Calculated properties

Calculations on orthorhombic WTiV2O8 [Cmmm, #65] with r2SCAN meta-GGA yield a calculated band gap of 0.0 eV.